LaPdSn [No. 62], (001)-oriented surface, 15.8 Å film
functional: r2SCAN+SOC
average DOS within approximately ±0.2 eV of the Fermi level: 0.583 states/eV per atom